formula; symmetry; functional; result
C6H6BrNO2; P2_1/c; r2SCAN+rVV10; heat of formation -0.36 eV atom⁻¹
Y4S3; R-3m; r2SCAN+rVV10; Y–S nearest-neighbor distance 2.70 Å